DFT results

## TaMoRuRh5 in Pmm2
SevenNet-0 (machine-learned potential) results
min. optical phonon freq. at Γ (imag. as negative): 28.33 cm-1

## Mn4CoPtNi4 in P4/m, +1% biaxial strain in the (001) plane
CHGNet 0.3.0 (machine-learned potential) results
remark: not the ground state
strain energy: 0.253 meV/atom
average in-plane stress (σxx + σyy)/2 (tensile > 0): 0.272 GPa